DFT results

Q: What does DD-PBE0 on HSE06 geometries give for a Ti–H defect pair (Ti(Hf)–H(i)) in HfO2 (Pca21, no. 29) (charge -2, spin 1/2, about C1 symmetry, nucleus: Hf with 7 O at 2.05 to 2.29 Å, 3.39 Å from the atom with the most spin) (remark: hardly checked against measurements for such a metal; the electron may be partly the host's own; the isotropic part lacks core polarization)?
A: The isotropic component of the ¹⁷⁷Hf hyperfine tensor is 5.96 MHz and the ¹⁷⁷Hf anisotropic hyperfine parameter b (A∥ = a + 2b) is 0.23 MHz.

Q: What does r²SCAN on HSE06 geometries give for Fe on the Hf site (Fe(Hf)) in HfSiO4 (I41/amd, no. 141) (charge +1, spin 7/2, about C1 symmetry, nucleus: Hf with 8 O at 2.06 to 2.30 Å, 3.84 Å from the atom with the most spin) (remark: hardly checked against measurements for such a metal; the isotropic part lacks core polarization)?
A: The isotropic component of the ¹⁷⁷Hf hyperfine tensor is -2.35 MHz and the ¹⁷⁷Hf anisotropic hyperfine parameter b (A∥ = a + 2b) is -0.12 MHz.

Q: What does DD-PBE0 on HSE06 geometries give for a Hf–vacancy defect pair (Hf(Al)–V(O)) in theta-Al2O3 (charge 0, spin 1/2, on the Al site with 6 O at a mean 1.93 Å and the O site with 3 Al at a mean 1.79 Å, about Cs symmetry, nucleus: Hf with 5 O at 2.07 to 2.27 Å, part of the defect and with the most spin) (remark: hardly checked against measurements for such a metal; the orbital term is left out, and may be large; the isotropic part lacks core polarization)?
A: The isotropic component of the ¹⁷⁷Hf hyperfine tensor is 26.3 MHz and the ¹⁷⁷Hf anisotropic hyperfine parameter b (A∥ = a + 2b) is -17.2 MHz.

Task: estimate the r²SCAN on HSE06 geometries result for a Sc–W defect pair (Sc(Hf)–W(Hf)) in HfZrO4 (Pc, no. 7) (polar orthorhombic phase, Hf and Zr in alternate (001) planes, charge 0, spin 1/2, about C1 symmetry, nucleus: Hf with 7 O at 2.03 to 2.26 Å, 3.8 Å from the atom with the most spin) (remark: hardly checked against measurements for such a metal; the isotropic part lacks core polarization).
Answer: isotropic component of the ¹⁷⁷Hf hyperfine tensor 3.08 MHz and ¹⁷⁷Hf anisotropic hyperfine parameter b (A∥ = a + 2b) 0.33 MHz